Calculated properties

crystal & case & theory & result \\
\hline
layered hexagonal (held flat) AlN with Mg on 25% of the cation sites and Hf on 25% of the cation sites, with the dopants filling adjacent basal planes in turn & fully relaxed Al₂₄Mg₁₂Hf₁₂N₄₈ supercell & r²SCAN+rVV10 & effective CN of Mg 4.5; mean bond distance of Mg to its bonded neighbours 2.090 Å; effective CN of Hf 4.7; mean bond distance of Hf to its bonded neighbours 2.073 Å; effective CN of Al 4.6; mean bond distance of Al to its bonded neighbours 2.000 Å \\
HfO₂ + 3.12 at.% Mg + 3.12 at.% W (cation basis), orthorhombic Pbca, antipolar & zero stress, one Hf₃₀MgWO₆₄ special quasirandom structure (SQS) & r²SCAN+rVV10 & effective CN of Mg 6.4; mean bond distance of Mg to its bonded neighbours 2.166 Å; effective CN of Hf 6.8; mean bond distance of Hf to its bonded neighbours 2.130 Å; effective CN of W 6.6; mean bond distance of W to its bonded neighbours 1.982 Å \\
polar orthorhombic (Pca21) Hf0.5Zr0.5O2 with Mg on 6.25% of the cation sites and compensating vacancies on 3.12% of the O sites & clamped to the polar phase's (001) plane at -2% biaxial strain, in its own lowest orientation, one quasi-random Hf15Zr15Mg2O62 cell & r²SCAN+rVV10 & effective CN of Mg 5.1; mean bond distance of Mg to its bonded neighbours 2.069 Å; effective CN of Hf 6.6; mean bond distance of Hf to its bonded neighbours 2.119 Å; effective CN of Zr 6.6; mean bond distance of Zr to its bonded neighbours 2.137 Å \\